Calculations on CaCo3(CO3)4 (P1) with r2SCAN+U and HSE06 yield a strongest infrared line of 1412 cm-1, a strongest infrared line's intensity of 5070 km/mol, a total infrared intensity of 16321 km/mol and a highest polar longitudinal frequency of 1607 cm-1. With r2SCAN+rVV10 and HSE06, we obtain for Ni(SCN)2 (C2/m) a strongest infrared line of 2186 cm-1, a strongest infrared line's intensity of 1467 km/mol, a total infrared intensity of 1779 km/mol and a highest polar longitudinal frequency of 2214 cm-1. Calculations on Mg5Si2O8F2 (P2_1/c) with DFT-r2SCAN yield a strongest infrared line of 976 cm-1, a strongest infrared line's intensity of 1255 km/mol, a total infrared intensity of 9061 km/mol and a highest polar longitudinal frequency of 1065 cm-1. Calculations on Cs2Cd(SeO3)2 (R-3m) with DFT-r2SCAN yield a strongest infrared line of 708 cm-1, a strongest infrared line's intensity of 3008 km/mol, a total infrared intensity of 4559 km/mol and a highest polar longitudinal frequency of 801 cm-1. With DFT-r2SCAN, we obtain for Hf2O(PO4)2 (Cmce) a strongest infrared line of 906 cm-1, a strongest infrared line's intensity of 2404 km/mol, a total infrared intensity of 14484 km/mol and a highest polar longitudinal frequency of 1302 cm-1. With r2SCAN+rVV10 and r2SCAN, we obtain for Mo3Se4S2 (P3m1) a strongest infrared line of 291 cm-1, a strongest infrared line's intensity of 120 km/mol, a total infrared intensity of 230 km/mol and a highest polar longitudinal frequency of 458 cm-1. Calculations on Sr3Al4O9 (P-1) with DFT-r2SCAN yield a strongest infrared line of 772 cm-1, a strongest infrared line's intensity of 1016 km/mol, a total infrared intensity of 9195 km/mol and a highest polar longitudinal frequency of 909 cm-1. With r2SCAN+rVV10 and HSE06, we obtain for KEuPS4 (Pnma) a strongest infrared line of 557 cm-1, a strongest infrared line's intensity of 501 km/mol, a total infrared intensity of 1787 km/mol and a highest polar longitudinal frequency of 599 cm-1. Calculations on Bi3O3(AsO4) (R3m) with DFT-r2SCAN yield a strongest infrared line of 598 cm-1, a strongest infrared line's intensity of 2507 km/mol, a total infrared intensity of 10463 km/mol and a highest polar longitudinal frequency of 791 cm-1. With DFT-r2SCAN, we obtain for Ag2GeSiS4 (Pmn2_1) a strongest infrared line of 505 cm-1, a strongest infrared line's intensity of 1277 km/mol, a total infrared intensity of 3807 km/mol and a highest polar longitudinal frequency of 548 cm-1. Calculations on CoGaF5 (C2/c) with r2SCAN+U and HSE06 yield a strongest infrared line of 593 cm-1, a strongest infrared line's intensity of 439 km/mol, a total infrared intensity of 1817 km/mol and a highest polar longitudinal frequency of 701 cm-1. Calculations on Sr2Zn2O2TeS (P3m1) with DFT-r2SCAN yield a strongest infrared line of 533 cm-1, a strongest infrared line's intensity of 958 km/mol, a total infrared intensity of 3479 km/mol and a highest polar longitudinal frequency of 601 cm-1. With r2SCAN+U and HSE06, we obtain for SrCr2O4 (Pmmn) a strongest infrared line of 471 cm-1, a strongest infrared line's intensity of 1424 km/mol, a total infrared intensity of 4560 km/mol and a highest polar longitudinal frequency of 696 cm-1. With DFT-r2SCAN, we obtain for CaZn2F6 (C2/m) a strongest infrared line of 338 cm-1, a strongest infrared line's intensity of 414 km/mol, a total infrared intensity of 2111 km/mol and a highest polar longitudinal frequency of 523 cm-1. With DFT-r2SCAN, we obtain for Cu2MgF8 (P2_1/c) a strongest infrared line of 648 cm-1, a strongest infrared line's intensity of 643 km/mol, a total infrared intensity of 2274 km/mol and a highest polar longitudinal frequency of 716 cm-1. With r2SCAN+rVV10 and r2SCAN, we obtain for Mg3TeSe2 (Cc) a strongest infrared line of 270 cm-1, a strongest infrared line's intensity of 300 km/mol, a total infrared intensity of 1676 km/mol and a highest polar longitudinal frequency of 329 cm-1.